First-principles data

## oxygen on the (0001) face of zirconium
the mean of r²SCAN and BEEF-vdW results
remark: may be unconverged
change in work function at 1/4 ML: -0.17 eV

## oxygen adsorbed on a single atomic layer of rhenium over copper on palladium (111) subjected to -2% strain
r²SCAN (our DFT code) results
remark: may be unconverged
change in work function at 1/4 ML: -0.14 eV

## oxygen on a +4.8% strained nickel (111) surface with a layer of copper just beneath the top atomic layer
the mean of r²SCAN and BEEF-vdW results
remark: may be unconverged
change in work function at 1/4 ML: 0.71 eV

## oxygen on a monolayer of Ni on Pt on Ni(111) at +7.7% strain
BEEF-vdW (Quantum ESPRESSO) results
remark: may be unconverged
change in work function at 1/4 ML: 0.59 eV

## oxygen adsorbed on a single atomic layer of rhenium over iridium on copper (111) subjected to +3.8% strain
r²SCAN (our DFT code) results
remark: may be unconverged
change in work function at 1/4 ML: 0.05 eV

## oxygen on the (0001) face of beryllium
HSE06 (our DFT code) results
remark: may be unconverged
change in work function at 1/4 ML: 0.46 eV

## oxygen on the (0001) face of rhenium
the mean of r²SCAN and BEEF-vdW results
remark: may be unconverged
change in work function at 1/4 ML: 0.15 eV

## oxygen adsorbed on a single atomic layer of rhodium over iridium on silver (111) subjected to +2% strain
the mean of r²SCAN and BEEF-vdW results
remark: may be unconverged
change in work function at 1/4 ML: 0.31 eV